First-principles data

MgTiAuPt (space group F$\bar{4}$3m) / OFR2 / mean density of states in a window of roughly ±0.2 eV centred on E$_F$ 0.724 states/eV per atom / average Fermi velocity 4.385 10⁵ m/s
ε-Au$_3$In / TM / mean density of states in a window of roughly ±0.2 eV centred on E$_F$ 0.301 states/eV per atom
Zr$_2$HfGa$_5$ (space group I4mm) / r2SCAN / mean density of states in a window of roughly ±0.2 eV centred on E$_F$ 0.433 states/eV per atom
W$_3$IrPt$_2$ (space group P4/mmm), keeping the Nb$_3$IrPt$_2$ lattice / r2SCAN / mean density of states in a window of roughly ±0.2 eV centred on E$_F$ 0.672 states/eV per atom / direction-averaged Drude plasma frequency 4.784 eV / ω$_p$ (basal plane) 5.340 eV / c-axis unscreened plasma energy 3.408 eV / orientationally averaged ρλ figure of merit 13.60 10⁻¹⁶ Ω m² / ρλ figure of merit for basal-plane transport 11.20 10⁻¹⁶ Ω m²